r2SCAN run on Ga2AuCuZr2 (space group #156) finished: EFG V_zz (Cu) = -0.52 ×10²¹ V/m², η of the EFG at Cu = 0.00, absolute value of eQV_zz/h at the copper nucleus = 2.75 MHz, highest-frequency Cu NQR line = 1.37 MHz
r2SCAN+U run on CaZnNiF6 (space group P42nm) finished: elastic stiffness constant C11 = 117 GPa, elastic stiffness constant C12 = 93.9 GPa, elastic stiffness constant C13 = 77.0 GPa, elastic stiffness constant C33 = 179 GPa, elastic stiffness constant C44 = 28.0 GPa, elastic stiffness constant C66 = 83.1 GPa
r2SCAN run on Al2Na3As3 (space group #63) finished: EFG V_zz (Al) = -2.35 ×10²¹ V/m², η of the EFG at Al = 0.43, absolute value of eQV_zz/h at the aluminum nucleus = 8.32 MHz, highest-frequency Al NQR line = 2.41 MHz
r2SCAN run on SrHCl (space group #129) finished: n-type DOS effective mass = 0.56 m_e, effective density of states for electrons at T = 300 K = 1.1e+19 cm^-3, energy separation to the next conduction band = 0.82 eV, effective hole mass = 8.6 m_e, hole density-of-states effective mass = 13 m_e, N_v at 300 K = 1.2e+21 cm^-3
r2SCAN run on Rh2Ca5Sb (space group #140), Sb-121 Moessbauer spectrometry finished: chemical isomer shift of antimony with respect to InSb = 1.01 mm/s
r2SCAN run on Y2TlK3O6 (space group #12) finished: first-neighbor distance r(Y–O) = 2.30 Å, first-neighbor distance r(Tl–O) = 2.35 Å, first-neighbor distance r(K–O) = 2.73 Å
r2SCAN run on Ag6Mg5Sc (space group #71) finished: ε_2 at 3 eV excluding the intraband (Drude) term = 5.1, ε_2 at 5 eV excluding the intraband (Drude) term = 3.3
r2SCAN+rVV10 run on LaLiNa2Cl6 (space group #146) finished: mean Bader effective charge Q_B of Na = 0.88 e, mean Bader effective charge Q_B of Li = 0.92 e, mean Bader effective charge Q_B of La = 2.12 e, mean Bader effective charge Q_B of Cl = -0.80 e
r2SCAN+rVV10 run on C4H10I3NOPb (space group #19) finished: B/G = 2.50, longitudinal speed of sound = 2.23 km s⁻¹, transverse speed of sound = 1.14 km s⁻¹, average sound velocity = 1.28 km s⁻¹, Debye temperature T_D = 156 K, amorphous limit of the lattice thermal conductivity = 0.42 W/m-K
r2SCAN run on FeMnGe (space group #62) finished: volume dependence of the magnetic moment, ∂ln m/∂ln V = 1.16, incompressibility K = 102 GPa
r2SCAN+rVV10 run on alumohydrocalcite (CaAl2(CO3)2(OH)4·4H2O) finished: band gap pressure coefficient = 169 meV/GPa, calculated band-gap deformation potential dE_g/d ln V = -8.27 eV, calculated logarithmic volume derivative of the minimum direct bandgap = -8.27 eV, incompressibility K = 48.9 GPa
r2SCAN run on layered LiRhO2 (space group R-3m) finished: EFG V_zz (O) = -3.51 ×10²¹ V/m², η of the EFG at O = 0.00, absolute value of eQV_zz/h at the oxygen nucleus = 2.17 MHz, highest-frequency O NQR line = 0.651 MHz